Relaxed structures from a DFT study of C on O's site next to Si on Al's site in Al2O3 (R-3c)

They can include metastable forms and reference structures, such as a clean host or a free molecule. Learned potentials proposed many of the starting structures, and made any amorphous part.

A periodic cell (Al75CO113Si, charge +1, net moment 2 μB), relaxed in HSE06:
190
Lattice="4.7529 10.9763 -4.3267 7.1293 -9.6043 -4.3267 -11.8822 -1.372 -4.3267" pbc="T T T"
O -0.727 -1.479 -11.913
O 1.667 0.107 -11.877
O -0.903 1.376 -11.91
Al 0.007 0 -11.056
Al -0.005 -2.741 -10.577
Al -2.373 1.376 -10.576
Al 2.383 1.386 -10.532
O -1.649 -5.378 -9.734
O -3.832 -4.119 -9.735
O 0.921 -4.11 -9.742
O -1.65 -2.855 -9.739
O 3.101 -2.851 -9.741
O -4.023 -1.259 -9.743
O 0.727 -1.259 -9.738
O 5.481 -1.259 -9.733
O -1.453 0.002 -9.743
O 3.303 0.005 -9.724
O -4.022 1.259 -9.744
O 0.728 1.263 -9.727
O 5.488 1.262 -9.726
O -1.645 2.858 -9.738
O 3.116 2.864 -9.711
O -3.832 4.115 -9.737
O 0.925 4.125 -9.724
O -1.654 5.38 -9.735
Al -4.753 -5.481 -8.891
Al 0.003 -5.481 -8.894
Al -2.377 -1.37 -8.901
Al 2.376 -1.371 -8.894
Al 7.123 -1.373 -8.89
Al -4.753 2.742 -8.896
Al 4.765 2.749 -8.882
Al 0 2.75 -8.892
Al -2.382 6.859 -8.894
Al -4.712 -8.196 -8.365
Al -2.376 -4.116 -8.413
Al 2.377 -4.112 -8.418
Al -4.757 -0.002 -8.417
Al -0.001 0.002 -8.414
Al 4.755 0.003 -8.403
Al 9.502 -0.028 -8.402
Al -2.38 4.119 -8.414
Al 2.382 4.116 -8.401
Al -4.736 8.243 -8.397
O -0.894 -9.591 -7.55
O -5.478 -6.74 -7.565
O -0.716 -6.74 -7.562
O -3.296 -5.487 -7.57
O 1.462 -5.483 -7.572
O -5.482 -4.227 -7.573
O -0.726 -4.224 -7.572
O 4.024 -4.226 -7.574
O -3.105 -2.633 -7.573
O 1.649 -2.63 -7.574
O 6.399 -2.632 -7.572
O -5.68 -1.372 -7.572
O -0.923 -1.372 -7.575
O 3.831 -1.37 -7.567
O 8.582 -1.382 -7.57
O -3.107 -0.113 -7.579
O 1.647 -0.11 -7.567
O 6.407 -0.112 -7.572
O -5.482 1.483 -7.573
O -0.73 1.484 -7.571
O 4.029 1.484 -7.56
O 8.8 1.48 -7.596
O -3.299 2.745 -7.574
O 1.454 2.745 -7.566
O 6.217 2.743 -7.571
O -5.483 4.006 -7.573
O -0.732 4.005 -7.57
O 4.031 4.005 -7.562
O 8.795 4.004 -7.579
O -7.86 5.598 -7.573
O -3.111 5.605 -7.578
O 1.65 5.599 -7.567
O -5.682 6.874 -7.594
O -0.925 6.859 -7.574
O -3.098 8.125 -7.567
O -3.074 -8.327 -7.524
Al -7.13 -6.857 -6.727
Al 2.384 -6.855 -6.729
Al -2.36 -6.84 -6.708
Al 9.504 -2.754 -6.727
Al -4.757 -2.744 -6.735
Al 0 -2.744 -6.741
Al 4.753 -2.743 -6.732
Al -7.127 1.37 -6.726
Al -2.381 1.37 -6.744
Al 2.378 1.375 -6.731
Al 7.138 1.372 -6.736
Al -4.758 5.493 -6.737
Al -0.005 5.49 -6.735
Al 4.757 5.486 -6.728
Al -2.365 9.603 -6.716
Al 4.746 -5.478 -6.255
Al -2.386 -1.381 -6.262
Al 2.381 -1.376 -6.254
Al -4.753 2.747 -6.254
Al -0.004 2.752 -6.257
Al -2.377 6.861 -6.25
Al 7.125 6.853 -6.25
Al 2.373 -9.594 -6.248
Al -4.752 -5.484 -6.244
Al 0.011 -5.488 -6.249
Al -7.131 -1.373 -6.248
Al 7.127 -1.373 -6.247
Al -9.503 2.737 -6.24
Al 4.754 2.743 -6.241
Al 2.374 6.845 -6.248
O 3.127 -8.124 -5.411
O 0.935 -6.861 -5.406
O 5.702 -6.874 -5.429
O -1.64 -5.594 -5.403
O 3.114 -5.602 -5.407
O 7.858 -5.615 -5.404
O -8.806 -3.993 -5.404
O -4.026 -4.003 -5.409
O 0.733 -4.004 -5.41
O 5.483 -4.009 -5.409
O -6.215 -2.747 -5.41
O -1.452 -2.735 -5.394
O 3.298 -2.746 -5.408
O -8.785 -1.492 -5.395
O -4.03 -1.488 -5.413
O 0.723 -1.487 -5.411
O 5.478 -1.484 -5.407
O -6.404 0.111 -5.405
O -1.658 0.102 -5.419
O 3.09 0.109 -5.392
O -8.567 1.384 -5.391
O -3.835 1.368 -5.412
O 0.918 1.378 -5.41
O 5.673 1.371 -5.405
O -6.395 2.638 -5.405
O -1.647 2.624 -5.402
O 3.099 2.629 -5.398
O -4.026 4.23 -5.413
O 0.725 4.226 -5.404
O 5.48 4.226 -5.404
O -1.458 5.489 -5.414
O 3.297 5.485 -5.404
O 0.724 6.75 -5.409
O 5.477 6.747 -5.411
O 3.088 8.336 -5.409
O 0.926 9.61 -5.405
Al 4.778 -8.231 -4.572
Al -2.379 -4.117 -4.567
Al 2.383 -4.12 -4.567
Al -4.757 -0.009 -4.571
Al -0.006 0.007 -4.643
Al 4.751 0 -4.566
Al -2.383 4.119 -4.578
Al 2.375 4.118 -4.567
Al 4.737 8.217 -4.568
Al -9.417 0.026 -4.487
Al 2.387 -6.864 -4.085
Al 0.011 -2.766 -4.1
Al -4.763 -2.749 -4.093
Al 4.753 -2.744 -4.088
Al -7.102 1.395 -4.079
Al -2.403 1.364 -4.104
Al 2.371 1.371 -4.084
Al 0 5.499 -4.097
Al 4.751 5.48 -4.083
O -3.113 -2.864 -3.25
O 1.647 -2.858 -3.251
O -3.301 -0.01 -3.252
O -0.736 1.211 -3.255
O -0.933 4.129 -3.261
O 1.653 -5.379 -3.245
O -0.92 -4.111 -3.241
O 3.831 -4.112 -3.241
O -5.478 -1.262 -3.242
O 4.018 -1.26 -3.243
O -0.73 -1.244 -3.214
O 1.4 -0.034 -3.246
O -5.467 1.264 -3.242
O 4.009 1.255 -3.233
O 1.628 2.833 -3.227
O -3.097 2.853 -3.246
O 3.823 4.107 -3.241
O 1.643 5.365 -3.241
Al -0.043 2.783 -2.455
Al -2.432 -1.4 -2.403
Al 2.383 -1.386 -2.405
Si -0.061 -0.09 -2.021
O 0.837 -1.368 -1.166
O -1.608 -0.131 -1.155
C 0.699 1.277 -1.076

A periodic cell (Al75CO113Si, net moment 1 μB), relaxed in HSE06:
190
Lattice="4.7529 10.9763 -4.3267 7.1293 -9.6043 -4.3267 -11.8822 -1.372 -4.3267" pbc="T T T"
O -0.723 -1.474 -11.902
O 1.652 0.11 -11.892
O -0.93 1.379 -11.883
Al 0 0.006 -11.056
Al 0.004 -2.738 -10.579
Al -2.375 1.374 -10.571
Al 2.376 1.373 -10.583
O -1.657 -5.368 -9.733
O -3.838 -4.103 -9.72
O 0.923 -4.114 -9.737
O 3.108 -2.853 -9.732
O -1.646 -2.848 -9.735
O -4.026 -1.26 -9.731
O 0.729 -1.258 -9.732
O 5.481 -1.263 -9.733
O -1.455 0.002 -9.729
O 3.299 -0.002 -9.74
O -4.024 1.26 -9.733
O 0.729 1.261 -9.729
O 5.482 1.257 -9.747
O -1.65 2.855 -9.723
O 3.104 2.854 -9.738
O -3.829 4.117 -9.732
O 0.921 4.116 -9.729
O -1.65 5.378 -9.725
Al -4.761 -5.477 -8.879
Al -0.009 -5.487 -8.902
Al -2.376 -1.37 -8.893
Al 2.378 -1.371 -8.897
Al 7.133 -1.379 -8.892
Al -4.751 2.745 -8.893
Al 0 2.746 -8.887
Al 4.755 2.739 -8.908
Al -2.376 6.858 -8.887
Al -4.759 -8.222 -8.4
Al -2.382 -4.117 -8.413
Al 2.373 -4.118 -8.413
Al -4.749 0.007 -8.413
Al 0 0 -8.413
Al 4.762 -0.008 -8.425
Al 9.504 0.002 -8.413
Al -2.374 4.116 -8.405
Al 2.381 4.12 -8.417
Al -4.75 8.239 -8.412
O -0.924 -9.603 -7.582
O -3.106 -8.343 -7.565
O -5.492 -6.744 -7.551
O -0.733 -6.747 -7.574
O -3.302 -5.478 -7.555
O 1.45 -5.488 -7.573
O -5.487 -4.222 -7.566
O -0.731 -4.226 -7.573
O 4.014 -4.221 -7.566
O -3.107 -2.629 -7.569
O 1.645 -2.63 -7.573
O 6.401 -2.632 -7.57
O -5.687 -1.361 -7.569
O -0.922 -1.372 -7.571
O 3.828 -1.36 -7.555
O 8.585 -1.36 -7.568
O -3.104 -0.109 -7.571
O 1.656 -0.11 -7.57
O 6.404 -0.113 -7.574
O -5.49 1.482 -7.574
O -0.716 1.482 -7.556
O 4.038 1.469 -7.593
O 8.778 1.484 -7.569
O -3.294 2.741 -7.566
O 1.458 2.747 -7.574
O 6.214 2.737 -7.579
O -5.462 4.013 -7.575
O -0.725 4.003 -7.563
O 4.031 3.997 -7.58
O 8.772 4.005 -7.566
O -7.847 5.619 -7.573
O -3.101 5.602 -7.567
O 1.652 5.599 -7.572
O -5.668 6.868 -7.574
O -0.919 6.86 -7.567
O -3.102 8.122 -7.575
Al 2.394 1.385 -6.775
Al -7.134 -6.86 -6.721
Al -2.38 -6.858 -6.732
Al 2.371 -6.863 -6.735
Al -4.755 -2.743 -6.727
Al -0.006 -2.747 -6.733
Al 4.752 -2.744 -6.73
Al 9.514 -2.725 -6.726
Al -7.157 1.395 -6.742
Al -2.372 1.372 -6.725
Al 7.136 1.365 -6.732
Al -4.748 5.492 -6.728
Al 0.005 5.489 -6.72
Al 4.754 5.482 -6.732
Al -2.379 9.606 -6.738
Al 2.377 -9.609 -6.256
Al -0.002 -5.489 -6.255
Al -2.381 -1.375 -6.252
Al 2.361 -1.378 -6.253
Al 7.131 -1.374 -6.251
Al 4.781 2.739 -6.27
Al -9.563 2.771 -6.274
Al 7.131 6.858 -6.25
Al -4.756 -5.489 -6.241
Al 4.749 -5.484 -6.247
Al -7.133 -1.387 -6.242
Al -4.755 2.745 -6.249
Al 0.011 2.752 -6.234
Al -2.37 6.857 -6.245
Al 2.38 6.853 -6.245
O 3.137 2.585 -5.459
O 3.1 -8.123 -5.411
O 0.92 -6.862 -5.414
O 5.658 -6.863 -5.401
O -1.648 -5.6 -5.408
O 3.1 -5.599 -5.408
O 7.831 -5.582 -5.356
O -8.777 -4.003 -5.409
O -4.028 -4.002 -5.404
O 0.726 -4.006 -5.41
O 5.47 -3.996 -5.399
O -6.21 -2.747 -5.406
O -1.458 -2.745 -5.407
O 3.29 -2.734 -5.403
O -8.783 -1.478 -5.419
O -4.032 -1.483 -5.413
O 0.72 -1.487 -5.413
O 5.477 -1.479 -5.41
O -6.421 0.112 -5.433
O -1.653 0.105 -5.411
O 3.08 0.138 -5.36
O 0.956 1.338 -5.412
O -8.596 1.383 -5.423
O -3.835 1.37 -5.409
O 5.68 1.365 -5.414
O -6.4 2.633 -5.404
O -1.638 2.624 -5.396
O -4.022 4.228 -5.405
O 0.744 4.229 -5.404
O 5.496 4.228 -5.424
O -1.451 5.485 -5.404
O 3.311 5.484 -5.415
O 0.73 6.75 -5.411
O 5.487 6.756 -5.409
O 3.106 8.343 -5.409
O 0.917 9.599 -5.411
Al 4.745 -8.232 -4.559
Al -2.378 -4.117 -4.565
Al 2.374 -4.118 -4.567
Al -9.518 0.01 -4.577
Al -4.766 -0.001 -4.575
Al -0.021 -0.015 -4.561
Al 4.775 -0.006 -4.565
Al -2.372 4.117 -4.558
Al 4.755 8.241 -4.568
Al 2.434 4.094 -4.547
Al 2.376 -6.86 -4.09
Al 0.001 -2.755 -4.088
Al -4.752 -2.747 -4.084
Al 4.749 -2.748 -4.084
Si 2.368 1.336 -4.123
Al -7.138 1.378 -4.096
Al -2.39 1.364 -4.081
Al 0.017 5.474 -4.073
Al 4.775 5.511 -4.089
O -5.488 -1.263 -3.255
O 1.513 -0.014 -3.314
O -5.487 1.256 -3.255
O 3.968 1.254 -3.306
C 1.661 2.755 -3.285
O 3.898 4.164 -3.25
O 1.648 -5.377 -3.248
O -0.919 -4.12 -3.246
O 3.829 -4.116 -3.241
O -3.101 -2.856 -3.247
O 1.65 -2.859 -3.247
O -0.712 -1.269 -3.238
O 4.033 -1.262 -3.241
O -3.307 -0.011 -3.248
O -0.763 1.209 -3.229
O -3.112 2.853 -3.245
O -0.945 4.125 -3.231
O 1.653 5.436 -3.238
Al -2.379 -1.378 -2.402
Al 2.385 -1.385 -2.404
Al -0.03 2.718 -2.381
Al -0.021 0.003 -1.905
O 0.925 -1.365 -1.098
O -1.662 -0.119 -1.073
O 0.694 1.45 -1.029

A periodic cell (Al75CO113Si, charge -1), relaxed in HSE06:
190
Lattice="4.7529 10.9763 -4.3267 7.1293 -9.6043 -4.3267 -11.8822 -1.372 -4.3267" pbc="T T T"
O -0.724 -1.472 -11.902
O 1.655 0.107 -11.886
O -0.933 1.382 -11.885
Al 0.001 0.011 -11.058
Al 0 -2.739 -10.58
Al -2.374 1.375 -10.575
Al 2.377 1.372 -10.584
O -1.661 -5.381 -9.733
O -3.84 -4.1 -9.715
O 0.92 -4.114 -9.737
O -1.646 -2.851 -9.735
O 3.1 -2.848 -9.734
O -4.023 -1.26 -9.732
O 0.726 -1.259 -9.732
O 5.477 -1.259 -9.733
O -1.456 0.001 -9.732
O 3.298 -0.003 -9.735
O -4.022 1.261 -9.733
O 0.728 1.261 -9.73
O 5.485 1.259 -9.741
O -1.653 2.855 -9.728
O 3.104 2.854 -9.736
O -3.83 4.118 -9.735
O 0.92 4.116 -9.729
O -1.652 5.381 -9.729
Al -4.759 -5.48 -8.881
Al -0.013 -5.495 -8.907
Al -2.375 -1.373 -8.894
Al 2.374 -1.368 -8.89
Al 7.131 -1.376 -8.89
Al -4.754 2.745 -8.892
Al -0.002 2.747 -8.881
Al 4.751 2.739 -8.902
Al -2.377 6.86 -8.889
Al -4.757 -8.221 -8.429
Al -2.38 -4.124 -8.418
Al 2.367 -4.116 -8.413
Al -4.75 0.004 -8.411
Al 0.003 0.004 -8.41
Al 4.757 -0.004 -8.419
Al 9.503 0.002 -8.411
Al -2.377 4.116 -8.41
Al 2.378 4.117 -8.413
Al -4.752 8.243 -8.412
O -0.917 -9.611 -7.563
O -3.105 -8.345 -7.562
O -5.494 -6.745 -7.55
O -0.725 -6.743 -7.559
O 1.452 -5.485 -7.569
O -5.486 -4.224 -7.566
O -0.73 -4.225 -7.573
O 4 -4.215 -7.565
O -3.102 -2.631 -7.569
O 1.643 -2.629 -7.571
O 6.397 -2.627 -7.571
O -5.674 -1.372 -7.572
O -0.92 -1.371 -7.571
O 3.828 -1.361 -7.554
O 8.586 -1.357 -7.563
O -3.103 -0.111 -7.571
O 1.659 -0.113 -7.572
O 6.402 -0.111 -7.573
O -5.483 1.481 -7.572
O -0.725 1.484 -7.568
O 4.035 1.47 -7.591
O 8.777 1.485 -7.569
O -3.294 2.742 -7.568
O 1.456 2.747 -7.574
O 6.215 2.738 -7.578
O -5.458 4.016 -7.58
O -0.735 4.005 -7.578
O 4.034 4.002 -7.588
O 8.77 4.007 -7.568
O -7.846 5.622 -7.574
O -3.105 5.604 -7.572
O 1.65 5.608 -7.583
O -5.669 6.869 -7.574
O -0.923 6.863 -7.574
O -3.103 8.122 -7.574
O -3.301 -5.476 -7.549
Al -7.132 -6.861 -6.724
Al -2.38 -6.86 -6.732
Al 2.373 -6.86 -6.733
Al -4.75 -2.746 -6.729
Al -0.004 -2.746 -6.731
Al 4.75 -2.744 -6.73
Al 9.511 -2.746 -6.728
Al -7.158 1.399 -6.732
Al -2.369 1.374 -6.726
Al 2.389 1.383 -6.729
Al 7.135 1.367 -6.729
Al -4.751 5.492 -6.73
Al -0.003 5.49 -6.731
Al 4.748 5.481 -6.727
Al -2.377 9.605 -6.73
Al 2.379 -9.607 -6.253
Al -0.003 -5.49 -6.256
Al -2.378 -1.375 -6.253
Al 7.132 -1.375 -6.251
Al -9.556 2.692 -6.282
Al -4.753 2.746 -6.25
Al 4.777 2.74 -6.266
Al 7.128 6.857 -6.251
Al -4.756 -5.492 -6.244
Al 4.755 -5.487 -6.249
Al -7.124 -1.381 -6.245
Al 2.364 -1.364 -6.242
Al 0.018 2.753 -6.221
Al 2.376 6.846 -6.239
Al -2.378 6.861 -6.246
O 0.934 1.322 -5.451
O 3.151 2.595 -5.47
O 0.714 4.276 -5.463
O 3.103 -8.122 -5.41
O 0.923 -6.863 -5.411
O 5.659 -6.864 -5.413
O -1.647 -5.599 -5.407
O 3.102 -5.598 -5.408
O -8.778 -4.004 -5.408
O -4.028 -4.002 -5.405
O 0.726 -4.007 -5.409
O 5.466 -3.993 -5.399
O -6.208 -2.746 -5.406
O -1.458 -2.746 -5.408
O 3.288 -2.733 -5.401
O -8.778 -1.479 -5.416
O -4.026 -1.485 -5.411
O 0.719 -1.49 -5.41
O 5.476 -1.478 -5.409
O -6.398 0.103 -5.426
O -1.654 0.105 -5.414
O 3.079 0.138 -5.352
O -8.535 1.381 -5.352
O -3.83 1.37 -5.409
O 5.686 1.366 -5.414
O -6.379 2.636 -5.392
O -1.642 2.63 -5.398
O -4.023 4.233 -5.408
O 5.502 4.23 -5.431
O -1.469 5.499 -5.41
O 3.303 5.475 -5.414
O 0.722 6.768 -5.421
O 5.484 6.755 -5.41
O 3.105 8.342 -5.408
O 0.917 9.603 -5.409
O 7.827 -5.574 -5.341
Al 4.753 -8.228 -4.565
Al -2.377 -4.118 -4.563
Al 2.375 -4.117 -4.567
Al -9.514 0.018 -4.585
Al -4.759 -0.002 -4.573
Al -0.009 0 -4.569
Al 4.761 -0.001 -4.568
Al -2.376 4.127 -4.56
Al 4.754 8.239 -4.568
Al 2.372 4.061 -4.541
Al 2.375 -6.86 -4.09
Al -4.75 -2.746 -4.085
Al 0 -2.75 -4.086
Al 4.75 -2.747 -4.086
Al -7.132 1.372 -4.082
Al -2.388 1.367 -4.082
Al 0.02 5.475 -4.081
Al 4.761 5.502 -4.09
Si 2.358 1.405 -4.014
O 1.507 -0.01 -3.299
O 4.009 1.237 -3.29
C 1.678 2.803 -3.268
O 1.647 -5.375 -3.249
O -0.918 -4.118 -3.245
O 3.828 -4.116 -3.242
O -3.1 -2.853 -3.249
O 1.65 -2.858 -3.246
O -5.484 -1.265 -3.249
O -0.712 -1.27 -3.239
O 4.034 -1.269 -3.237
O -3.306 -0.011 -3.247
O -0.771 1.204 -3.233
O -5.481 1.255 -3.246
O -3.117 2.853 -3.248
O -0.972 4.148 -3.239
O 3.928 4.171 -3.237
O 1.643 5.454 -3.25
Al 0.008 2.738 -2.457
Al -2.374 -1.377 -2.402
Al 2.385 -1.382 -2.403
Al -0.017 0.015 -1.907
O 0.925 -1.367 -1.096
O -1.662 -0.121 -1.074
O 0.691 1.44 -1.011

A periodic cell (Al75CO113Si, charge +1, net moment 2 μB), relaxed in DD-r2SCAN (32.2% exact exchange):
190
Lattice="4.7188 10.8976 -4.2966 7.0782 -9.5354 -4.2966 -11.797 -1.3622 -4.2966" pbc="T T T"
O -0.723 -1.468 -11.83
O 1.656 0.105 -11.793
O -0.897 1.366 -11.826
Al 0.006 0 -10.978
Al -0.005 -2.722 -10.504
Al -2.356 1.366 -10.504
Al 2.365 1.374 -10.458
O -1.637 -5.34 -9.665
O -3.806 -4.09 -9.667
O 0.913 -4.081 -9.674
O -1.639 -2.834 -9.671
O 3.078 -2.831 -9.673
O -3.995 -1.252 -9.674
O 0.721 -1.251 -9.67
O 5.442 -1.252 -9.664
O -1.444 0.001 -9.675
O 3.278 0.004 -9.655
O -3.993 1.25 -9.676
O 0.722 1.254 -9.659
O 5.448 1.253 -9.658
O -1.634 2.836 -9.669
O -3.807 4.085 -9.669
O 0.916 4.094 -9.656
O -1.642 5.341 -9.667
O 3.093 2.842 -9.643
Al -4.719 -5.441 -8.828
Al 0.002 -5.442 -8.831
Al -2.36 -1.361 -8.838
Al 2.358 -1.362 -8.83
Al 7.072 -1.364 -8.827
Al -4.72 2.721 -8.833
Al -0.001 2.73 -8.828
Al 4.73 2.728 -8.819
Al -2.366 6.81 -8.831
Al -2.36 -4.087 -8.354
Al 2.359 -4.084 -8.359
Al -4.724 -0.002 -8.359
Al -0.002 0.001 -8.356
Al -2.364 4.088 -8.356
Al -4.68 -8.135 -8.305
Al 4.72 0.002 -8.345
Al 9.433 -0.027 -8.344
Al 2.364 4.085 -8.343
Al -4.703 8.183 -8.338
O -0.886 -9.522 -7.496
O -3.053 -8.267 -7.47
O -5.441 -6.692 -7.512
O -0.712 -6.693 -7.509
O -3.272 -5.448 -7.516
O 1.451 -5.445 -7.518
O -5.444 -4.196 -7.52
O -0.723 -4.194 -7.519
O 3.993 -4.196 -7.521
O -3.084 -2.615 -7.52
O 1.636 -2.612 -7.521
O 6.352 -2.614 -7.519
O -5.64 -1.363 -7.519
O -0.916 -1.363 -7.522
O 3.804 -1.361 -7.514
O 8.52 -1.373 -7.517
O -3.086 -0.113 -7.526
O 1.634 -0.109 -7.514
O 6.36 -0.111 -7.519
O -5.444 1.471 -7.52
O -0.726 1.472 -7.517
O 3.999 1.472 -7.507
O 8.736 1.469 -7.542
O -3.275 2.724 -7.521
O 1.444 2.725 -7.513
O 6.172 2.723 -7.517
O -5.445 3.977 -7.52
O -0.728 3.976 -7.517
O 4 3.976 -7.509
O 8.73 3.975 -7.526
O -7.805 5.557 -7.52
O -3.09 5.563 -7.525
O 1.637 5.558 -7.514
O -5.641 6.824 -7.541
O -0.918 6.809 -7.521
O -3.077 8.067 -7.514
Al -7.081 -6.808 -6.679
Al -2.344 -6.791 -6.66
Al 2.366 -6.807 -6.681
Al -4.724 -2.725 -6.687
Al -0.001 -2.725 -6.693
Al 4.718 -2.724 -6.684
Al 9.435 -2.734 -6.679
Al -7.077 1.359 -6.678
Al -2.365 1.36 -6.696
Al 2.36 1.364 -6.683
Al 7.086 1.361 -6.687
Al 4.721 5.446 -6.68
Al -4.725 5.453 -6.689
Al -0.006 5.45 -6.687
Al -2.348 9.533 -6.667
Al 2.355 -9.526 -6.205
Al -4.719 -5.445 -6.2
Al 0.01 -5.449 -6.205
Al 4.711 -5.44 -6.211
Al -7.081 -1.364 -6.205
Al -2.37 -1.371 -6.219
Al 2.363 -1.367 -6.21
Al 7.075 -1.364 -6.204
Al -9.436 2.717 -6.196
Al -4.72 2.727 -6.21
Al -0.005 2.731 -6.214
Al 4.719 2.722 -6.198
Al -2.361 6.811 -6.207
Al 2.356 6.795 -6.206
Al 7.073 6.803 -6.207
O 3.104 -8.067 -5.373
O 0.926 -6.812 -5.368
O 5.66 -6.825 -5.391
O -1.629 -5.554 -5.364
O 3.091 -5.562 -5.368
O 7.801 -5.575 -5.365
O -8.743 -3.966 -5.366
O -3.998 -3.976 -5.371
O 0.727 -3.977 -5.372
O 5.443 -3.982 -5.371
O -6.172 -2.728 -5.372
O -1.444 -2.716 -5.357
O 3.273 -2.727 -5.37
O -8.723 -1.481 -5.357
O -4.002 -1.477 -5.375
O 0.717 -1.477 -5.373
O 5.438 -1.474 -5.369
O -6.358 0.109 -5.367
O -1.646 0.1 -5.381
O 3.067 0.106 -5.354
O -8.507 1.373 -5.352
O -3.809 1.358 -5.374
O 0.909 1.367 -5.372
O 5.63 1.36 -5.367
O -6.349 2.619 -5.367
O -1.636 2.605 -5.364
O 3.076 2.61 -5.36
O -3.997 4.199 -5.375
O 0.72 4.195 -5.367
O 5.44 4.195 -5.366
O -1.449 5.449 -5.376
O 3.272 5.444 -5.366
O 0.719 6.701 -5.371
O 5.437 6.698 -5.373
O 3.065 8.275 -5.371
O 0.918 9.54 -5.367
Al -0.007 0.005 -4.61
Al 4.742 -8.172 -4.539
Al -2.363 -4.088 -4.534
Al 2.365 -4.091 -4.534
Al -9.347 0.025 -4.451
Al -4.724 -0.01 -4.538
Al 4.716 -0.001 -4.533
Al -2.367 4.089 -4.545
Al 2.357 4.087 -4.533
Al 4.702 8.156 -4.535
Al 2.369 -6.815 -4.056
Al -4.73 -2.73 -4.066
Al 0.009 -2.747 -4.072
Al 4.718 -2.725 -4.059
Al -7.051 1.385 -4.05
Al -2.386 1.354 -4.076
Al 2.353 1.359 -4.056
Al 4.716 5.44 -4.055
Al -0.001 5.46 -4.069
O 1.64 -5.341 -3.222
O -0.914 -4.083 -3.218
O 3.804 -4.083 -3.218
O -3.092 -2.844 -3.227
O 1.634 -2.838 -3.228
O -5.439 -1.254 -3.219
O 3.988 -1.253 -3.22
O -0.727 -1.238 -3.192
O -3.277 -0.011 -3.229
O 1.389 -0.036 -3.224
O -0.732 1.201 -3.231
O 3.979 1.246 -3.21
O -5.429 1.255 -3.218
O -3.076 2.832 -3.223
O 1.615 2.811 -3.205
O -0.927 4.1 -3.238
O 3.795 4.077 -3.217
O 1.629 5.326 -3.218
Al -2.416 -1.391 -2.385
Al 2.366 -1.377 -2.388
Al -0.045 2.764 -2.438
Si -0.063 -0.095 -2.009
O 0.829 -1.36 -1.157
O -1.597 -0.131 -1.147
C 0.695 1.263 -1.068
